According to DFT-PBEsol, the (001) surface of rutile VO2 [P42/mnm] (4.3 Å film) has a DOS within ~0.2 eV of EF of 0.394 states/eV per atom, a spin polarization near the Fermi level of 97.70 % and a largest local spin magnetic moment μ_spin of 0.815 Bohr magnetons.

At the DFT-PBEsol level, Ni6CuIn5 [Pmm2] shows an atomic volume of 16 Å³/atom.

In experiments on bulk SiC (3C, F-43m), the smallest direct gap is 5.8 eV (X5v-X1c critical point transition, assigned with band calculation, reflectivity). At the PBE0@PBE level, a sheet of SiC [P-6m2] (1 layer) shows a theoretical Eg^dir of 4.070 eV.

At the DFT-PBEsol level, ordered TaAs₀.₅P₀.₅ [Imm2] shows an atomic volume of 16 Å³/atom.

According to DFT-PBE, zinc-blende germanium carbide [F4̄3m] has a compression modulus of 177 GPa.

According to r2SCAN+rVV10, Mg substituting for Sb (site 2 of 2) in GeSb2Te4 [R3m] (1 in 8) has a substitution energy of -1.8 eV.

According to HSE06@PBE, a sheet of SnBiSbTe4 [R3m] (2 layers) (remark: doubtful) has a VBM depth below vacuum of 5.0 eV.

According to DFT-PBEsol, S substituting for As in Ga4SbAs3 [P-43m] (8.33% S) has a unit-cell parameter a of 5.807 Å, an average nearest-neighbor distance at the 4-coordinate dopant site of 2.499 Å and an atomic volume change ΔΩ/Ω0 of 0.391 %.

At the DFT-PBE level, MnPO4 [Cmcm] shows a DOS within ~0.4 eV of EF of 0.134 states/eV per atom, a spin polarization near the Fermi level of 99.90 % and a largest local spin magnetic moment μ_spin of 3.673 Bohr magnetons.

As measured, bulk GeTe (R3m) has an optical gap of 0.5 eV. According to HSE06@PBE, the (11-20) surface of α-GeTe [R3m] (12.5 Å film) has a theoretical band-gap energy of 0.9 eV.

According to DFT-PBE, the (0 1 0) surface plane of TiTaSi₄ (titanium tantalum silicide) [Amm2] (7.1 Å film) has a vacuum work function of 4.6 eV.

At the PET-OMat-S (machine-learned potential) level, ordered In₀.₂₅Ga₀.₂₅Al₀.₅ [Pm] (remark: doubtful: the cell and its end members may not have kept one structure) shows an E_mix (ref. GaAl and InAl, both Pm) of 22.1 meV per atom.

According to DFT-PBE, a neutral O vacancy (next to 2 In, 1 Sc and 1 Zn) in ScZnInO₄ (scandium zinc indium oxide) [Imma] (28-atom cell) has an avg. 1NN radial relaxation around the defect (+ outward, − inward) of 0.021 Å and a maximum host-atom displacement of 0.262 Å.

At the DFT-PBEsol level, a neutral Sc vacancy in CdSc2O4 [Fd-3m] (28-atom cell) shows a largest local spin magnetic moment μ_spin of 0.419 Bohr magnetons.

At the LDA (VWN) level, the (10-10) surface of Nb2CN [P-3m1] (5.2 Å film) shows a DOS within ~0.2 eV of EF of 0.430 states/eV per atom.

At the DFT-PBEsol level, Sb₄AsPS₄ [Cm] shows an average distance d_avg from As to the 3 nearest atoms of 2.576 Å and an average distance d_avg from P to the 3 nearest atoms of 2.527 Å.

According to SevenNet-l3i5 (machine-learned potential), a neutral Sc vacancy (site 2 of 2) in ordered Sc₀.₇₅Al₀.₂₅N [C2/m] (32-atom cell, from the pure elements) has an E_f of 7.3 eV.

At the DFT-PBE level, ordered Si₀.₈₇₅Ge₀.₁₂₅ [P4̄3m] shows a ΔHf of 0.0 eV/atom.

At the DFT-PBEsol level, the (100) surface of Ni2GeNb [Pmmn] (6.0 Å film) shows a DOS within ~0.2 eV of EF of 0.974 states/eV per atom.

At the DFT-PBEsol level, SnPBr [Cm] shows a conduction-band effective mass of 0.32 m0.

At the DFT-PBE level, the (0 0 1) surface plane of Sc₂TaNbO₈ (scandium tantalum niobium oxide) [Immm] (10.3 Å film) shows a VBM depth below vacuum of 7.0 eV.

According to r2SCAN+D3(BJ), Ga₅AlAs₄Sb₂ [P1] (remark: doubtful: it includes the strain energy of another functional's geometry) has a ΔHf of -0.4 eV/atom.

In the lab, SnO (P4/nmm) shows an electron affinity of 3.8 eV (printed film about 4 nm thick, UPS). According to HSEsol, a 2D form of tin monoxide [Pmn2₁] (1 layer) has an electron affinity of 2.7 eV.

According to PET-OMat-S (machine-learned potential), GeSi4C4Sn [R3m] has a C44 of 76.35 GPa, a Poisson's ratio (Hill) of 0.253 and a calculated Vickers hardness (empirical relation) of 12.64 GPa.

According to DFT-PBEsol, a (100)-oriented slab of ordered Ta₀.₅Nb₀.₅ (about 10 Å thick ({100} on the underlying cubic axes), with Ti for the outermost Nb) has an average nearest-neighbour interatomic distance of 2.758 Å, a distance between the outermost atomic planes of 7.881 Å and a substituent–host NN distance in the slab of 2.748 Å.

At the DFT-PBEsol level, the (110) surface of rock-salt InN [Fm-3m] (8.2 Å film) shows a DOS within ~0.2 eV of EF of 0.234 states/eV per atom.

According to PET-MAD-S 1.6 (machine-learned potential), the (110) surface of fcc Ir [Fm-3m] (4.1 Å film) has a surface energy σ of 2.9 J/m².

According to PBE0@PBE, a 2D form of ordered ZrS₀.₅Se₁.₅ [Cm] (2 layers) has a theoretical Eg^dir of 2.130 eV.

At the rev-vdW-DF2 level, Sn₂ZrS₃Se₃ [Cm] shows a ΔHf of -0.7 eV/atom.

According to RPBE, the L10 ZnNi (1 1 0) surface (7.5 Å film) has a vacuum work function of 4.3 eV.

According to DFT (r2SCAN), Ta incorporated on the Hf sublattice (site 1 of 2) in Ca₃Hf₃Sn₂C₂ (calcium hafnium tin carbide) [P4̄m2] (8.33% Ta) has a unit-cell parameter a of 4.684 Å, a c-axis lattice parameter of 9.378 Å, an average nearest-neighbor distance at the 2-coordinate dopant site of 2.416 Å and an atomic volume change ΔΩ/Ω0 of -0.420 %.

According to PBE+D3(BJ), Mo₃Se₂S₄ [P1] has an atomic volume of 18 Å³/atom.